First-principles data

tetragonal MgGa2Ge in #123 | r2SCAN meta-GGA | shortest Ga–Ga distance: 2.86 Å | Mg–Ge nearest-neighbor distance: 2.86 Å